Computed values

With revPBE, we obtain for YScAlN3 (yttrium scandium aluminum nitride) (C2/c, No. 15) (remark: doubtful: it includes the strain energy of another functional's geometry) a mixing enthalpy with respect to Immm Sc2AlN3 and Immm Y2AlN3 of 31.75 meV atom⁻¹.